Task: estimate the DFT (PBEsol) result for the RuCo₄Ni₂(100) surface (space group #107) (film thickness 5.0 Å).
Answer: nearest-neighbor distance averaged over all atoms 2.342 Å, slab thickness d between the centres of the outermost atoms 5.271 Å and shortest interatomic contact 2.289 Å